Relaxed structures from a DFT study of ZrCl4 adsorbed on bare GaSb(110)

They can include metastable forms and reference structures, such as a clean host or a free molecule. Learned potentials proposed many of the starting structures, and made any amorphous part.

A slab (Cl4Ga30Sb30Zr), relaxed in r2SCAN+rVV10 with the first 24 atoms held:
65
Lattice="12.9496 0 0 0 12.209 0 0 0 30" pbc="T T F"
Sb 2.157 4.775 5.002
Sb 6.475 4.777 5
Sb 10.793 4.775 5.002
Sb 2.159 10.876 5
Sb 6.475 10.875 5.001
Sb 10.791 10.876 5
Ga 0 3.484 5.759
Ga 4.317 3.487 5.758
Ga 8.633 3.487 5.758
Ga 0 9.585 5.756
Ga 4.316 9.586 5.758
Ga 8.633 9.586 5.758
Sb 0 1.48 7.437
Sb 4.318 1.482 7.436
Sb 8.632 1.482 7.436
Ga 2.156 6.043 7.356
Ga 6.475 6.041 7.355
Ga 10.794 6.043 7.356
Sb 0 7.59 7.443
Sb 4.316 7.584 7.438
Sb 8.634 7.584 7.438
Ga 2.16 12.147 7.351
Ga 6.475 12.145 7.352
Ga 10.789 12.147 7.351
Ga 0.002 3.023 9.599
Ga 4.317 3.003 9.616
Ga 8.632 3.024 9.599
Sb 2.162 4.562 9.572
Sb 6.472 4.561 9.572
Sb 10.792 4.567 9.593
Ga 8.65 9.149 9.578
Ga 4.316 9.174 9.56
Ga 12.933 9.153 9.583
Sb 2.143 10.688 9.588
Sb 6.491 10.686 9.588
Sb 10.79 10.708 9.59
Sb 4.317 1.386 11.728
Ga 2.165 6.117 11.722
Ga 6.469 6.118 11.72
Sb 4.317 7.635 11.687
Sb 8.649 7.608 11.73
Sb 12.935 7.608 11.732
Sb 0.019 1.469 11.76
Sb 8.615 1.469 11.759
Ga 10.792 6.041 11.815
Ga 10.791 12.153 11.843
Ga 2.152 12.075 11.875
Ga 6.483 12.074 11.874
Ga 8.631 9.582 13.45
Ga 4.317 3.283 13.504
Ga 8.681 3.447 13.47
Ga 12.903 3.447 13.471
Ga 0.003 9.583 13.451
Ga 4.317 9.427 13.594
Sb 2.185 4.757 13.975
Sb 6.45 4.758 13.973
Sb 10.792 4.815 14.213
Sb 2.167 10.831 14.234
Sb 6.468 10.831 14.234
Sb 10.792 10.878 14.19
Cl 4.319 7.511 15.636
Cl 4.319 2.657 15.955
Zr 4.321 5.172 16.335
Cl 2.529 5.201 17.829
Cl 6.12 5.2 17.822

A slab (Cl4Ga30Sb30Zr), relaxed in r2SCAN+rVV10 with the first 24 atoms held:
65
Lattice="12.9496 0 0 0 12.209 0 0 0 30" pbc="T T F"
Sb 2.157 4.775 5.002
Sb 6.475 4.777 5
Sb 10.793 4.775 5.002
Sb 2.159 10.876 5
Sb 6.475 10.875 5.001
Sb 10.791 10.876 5
Ga 0 3.484 5.759
Ga 4.317 3.487 5.758
Ga 8.633 3.487 5.758
Ga 0 9.585 5.756
Ga 4.316 9.586 5.758
Ga 8.633 9.586 5.758
Sb 0 1.48 7.437
Sb 4.318 1.482 7.436
Sb 8.632 1.482 7.436
Ga 2.156 6.043 7.356
Ga 6.475 6.041 7.355
Ga 10.794 6.043 7.356
Sb 0 7.59 7.443
Sb 4.316 7.584 7.438
Sb 8.634 7.584 7.438
Ga 2.16 12.147 7.351
Ga 6.475 12.145 7.352
Ga 10.789 12.147 7.351
Ga 4.327 3.032 9.584
Ga 8.633 3.033 9.593
Ga 12.939 3.031 9.584
Sb 2.158 4.562 9.588
Sb 6.477 4.581 9.586
Sb 10.79 4.581 9.586
Ga 0.003 9.138 9.599
Ga 4.313 9.133 9.594
Ga 8.633 9.15 9.574
Sb 2.16 10.682 9.587
Sb 6.473 10.682 9.587
Sb 10.791 10.685 9.587
Sb 4.324 1.475 11.708
Sb 12.943 1.474 11.708
Sb 8.633 7.6 11.714
Sb 8.633 1.493 11.755
Ga 6.493 6.045 11.817
Ga 10.773 6.044 11.817
Ga 2.158 6.069 11.787
Sb 4.328 7.587 11.761
Sb 12.938 7.588 11.763
Ga 6.478 12.146 11.822
Ga 10.788 12.146 11.822
Ga 2.159 12.152 11.814
Ga 8.633 3.501 13.442
Ga 4.322 9.608 13.43
Ga 8.633 9.586 13.409
Ga 12.944 9.609 13.432
Ga 4.396 3.336 13.548
Ga 12.87 3.335 13.548
Sb 2.158 4.692 14.115
Sb 6.484 4.819 14.169
Sb 10.782 4.819 14.17
Sb 2.159 10.899 14.176
Sb 6.487 10.884 14.181
Sb 10.779 10.884 14.182
Cl 4.409 1.918 15.637
Cl 12.859 1.918 15.637
Zr 2.159 2.543 16.371
Cl 2.159 0.738 17.864
Cl 2.16 4.238 17.952
